Simulation summary

Formula	Case	Theory	Remark	Binding energy to the surface (negative if bound) [eV]
MeSO3H adsorbed on amorphous SiO2 with 4.1 Si-CH3 per nm²	adsorbed as the whole molecule, 0.69 per square nanometre	ωB97M-V//r2SCAN+rVV10	not checked against measurements; one small patch, and a learned potential made the glass	-0.82